crystal & symmetry & system & theory & remark & result \\
\hline
m-HfO₂ & - & W_Hf center, overall spin moment 2 μB when the defect charge is 0, 3 μB when it is -1 & DD-r²SCAN & - & mass-weighted displacement ΔQ between the charge states (0/-1) 3.72 amu^½ Å; largest displacement of an atom between the charge states (0/-1) 0.33 Å \\
GaN & - & V_N–Si_Ga complex, overall spin moment 0 μB when the defect charge is +2, 1 μB when it is +1 & HSE06 hybrid DFT & the pair isn't bound at some charges & mass-weighted displacement ΔQ between the charge states (+2/+1) 2.52 amu^½ Å; largest displacement of an atom between the charge states (+2/+1) 0.14 Å \\
beta-Si3N4 & P63/m & interstitial Fe, net spin 3 μB at charge -1 and 2 μB at charge -2, in a metastable form at charge -2 & HSE06 hybrid DFT & - & mass-weighted displacement ΔQ between the charge states (-1/-2) 2.58 amu^½ Å; largest displacement of an atom between the charge states (-1/-2) 0.42 Å \\
low quartz (SiO₂) & - & C_O center, overall spin moment 0 μB when the defect charge is +2, 1 μB when it is +1 & r2SCAN meta-GGA & one charge is never the lowest (negative U) & mass-weighted displacement ΔQ between the charge states (+2/+1) 1.67 amu^½ Å; largest displacement of an atom between the charge states (+2/+1) 0.14 Å \\